Y2Pd4Al3 [Cmce]; r²SCAN; interband ε2 (0.5 eV) 84; interband ε2 (0.75 eV) 57; interband ε2 (1 eV) 32; interband ε2 (1.25 eV) 27; interband ε2 (1.5 eV) 22; interband ε2 (2 eV) 14
LaMg4Cu [No. 51]; r²SCAN; interband ε2 (0.5 eV) 70; interband ε2 (0.75 eV) 54; interband ε2 (1 eV) 50; interband ε2 (1.25 eV) 36; interband ε2 (1.5 eV) 31; interband ε2 (2 eV) 19